Calculated properties

compound & system & theory & remark & result \\
\hline
F overlayer of adatoms on Al-terminated NiAl(100) & in-plane cell area 1.0 nm² & RPBE//rev-vdW-DF2 & not checked against measurements & mean energy of formation per adsorbate from F$_2$(g) at 16.1 per nm² -4.13 eV \\
atomic N adlayer on the Al/Cu-terminated θ-CuAl$_2$(101) surface & in-plane cell area 1.41 nm² & RPBE//rev-vdW-DF2 & not checked against measurements; the surface itself rearranges; at best metastable in rev-vdW-DF2; lies above a mixture of thinner and denser layers in rev-vdW-DF2 & mean energy of formation per adsorbate from N$_2$(g) at 2.1 per nm² -0.53 eV \\
adlayer of dmap on Al/Cu-terminated η2-CuAl(001) (axes b < c < a) & 1.48 nm² cell, dmap: 1-dimethylamino-2-propoxide & rev-vdW-DF2 & not checked against measurements & average formation energy ΔE$_{form}$ per adsorbed species at 0.7 adsorbates/nm², with gaseous CH$_4$, H$_2$O, NH$_3$ and H$_2$ as references 2.26 eV; average formation energy ΔE$_{form}$ per adsorbed species at 1.4 adsorbates/nm², with gaseous CH$_4$, H$_2$O, NH$_3$ and H$_2$ as references 2.27 eV; average formation energy ΔE$_{form}$ per adsorbed species at 2.0 adsorbates/nm², with gaseous CH$_4$, H$_2$O, NH$_3$ and H$_2$ as references 2.33 eV; average formation energy ΔE$_{form}$ per adsorbed species at 2.7 adsorbates/nm², with gaseous CH$_4$, H$_2$O, NH$_3$ and H$_2$ as references 2.51 eV; average formation energy ΔE$_{form}$ per adsorbed species at 4.1 adsorbates/nm², with gaseous CH$_4$, H$_2$O, NH$_3$ and H$_2$ as references 3.08 eV \\
NH$_2$ adsorbed on Ir(100) & in-plane cell area 1.19 nm² & r2SCAN+rVV10//rev-vdW-DF2 & - & average formation energy per adsorbate at a coverage of 10.1 nm⁻², relative to gas-phase NH$_3$ and H$_2$ -0.59 eV; average formation energy per adsorbate at a coverage of 11.8 nm⁻², relative to gas-phase NH$_3$ and H$_2$ -0.43 eV; average formation energy per adsorbate at a coverage of 13.4 nm⁻², relative to gas-phase NH$_3$ and H$_2$ -0.30 eV \\